First-principles data

amorphous indium gallium zinc oxide with an atomic ratio of In:Ga:Zn = 1:1:2, O atom (neighbours Ga at 1.87 Å (which has 4 O), In at 2.09 Å (5 O), In at 2.21 Å (7 O), Zn at 2.44 Å (5 O)), defect-free, quenched sample 5, 1 eV broadening, energy scale calibrated to ZnO's measured peak
functional: LAK with a full core hole on r2SCAN geometries
remark: such values missed their lab check; a learned potential made the glass
onset of the O K-edge absorption (where the cross-section reaches 0.25 Mb): 531.36 eV
centroid of the O K-edge absorption (over 528 to 548 eV): 538.52 eV
peak energy of the O K-edge absorption (1st of 2 peaks): 532.9 eV
peak energy of the O K-edge absorption (2nd of 2 peaks): 537.1 eV

amorphous Ga-Zn oxide (Ga:Zn = 5:1), O atom (neighbours Ga at 1.88 Å (which has 4 O), Ga at 1.88 Å (5 O), Ga at 2.05 Å (6 O)), defect-free, quenched sample 2, rearranged to a lower form, 1 eV broadening, energy scale calibrated to ZnO's measured peak
functional: LAK with a full core hole on r2SCAN geometries
remark: such values missed their lab check; a learned potential made the glass
onset of the O K-edge absorption (where the cross-section reaches 0.25 Mb): 532.55 eV
centroid of the O K-edge absorption (over 528 to 548 eV): 538.65 eV
peak energy of the O K-edge absorption (1st of 3 peaks): 536.3 eV
peak energy of the O K-edge absorption (2nd of 3 peaks): 538.1 eV
peak energy of the O K-edge absorption (3rd of 3 peaks): 545.1 eV